According to HSE06 hybrid DFT, Ge₂BiSbSe₅ in Cm has a theoretical electronic band gap of 0.6 eV.
According to HSE06 hybrid DFT, Ta₂Ru(001) surface in I4/mmm (4.8 Å film) has a theoretical electronic band gap of 0.0 eV.